Formula, Case, Functional, Remark, Result
V_O defect in the interface region of a-HfO2 on a-Al2O3, "d = 4.1 Å from interface 2 into a-HfO2, local coordination 3 × Hf", HISS, one site in one model; the glass itself may hold the carrier; the same calculation in HSE06 missed its lab check, thermodynamic charge-state transition energy (+1/0) measured from the valence band top of amorphous HfO2 5.51 eV
V_O with 2 added H near the a-HfO2/a-SiO2 interface, "a-HfO2 side of interface 1, d = 0.3 Å", HISS, one site in one model; a metastable level in HSE06; the passivant doesn't stay bonded at the defect; a nearby site is lower; a lower state of another sort isn't counted; an unsure charge correction; the same calculation in HSE06 missed its lab check, thermodynamic charge-state transition energy (+4/+3) measured from the valence band top of amorphous HfO2 4.86 eV